Calculated properties

Formula; Space group; System; Theory; E_strain [meV atom⁻¹]; Average in-plane stress (tensile positive) [GPa]
PdNi; P-3m1; ε_biax = -2% in the (0001) plane; MACE-MPA-0 (machine-learned potential); 11.86; -7.548